Simulation summary

Crystal, Symmetry, Functional, Result
BaAgInF6, "P312, no. 149", r²SCAN, ΔE_f -2.9 eV/atom
Fr2TlScBr6, "Fm-3m, no. 225", HSE, calculated minimum vertical gap between the valence and conduction bands 3.96 eV; calculated band gap with SOC 3.83 eV; calculated E_g^dir (with SOC) 3.83 eV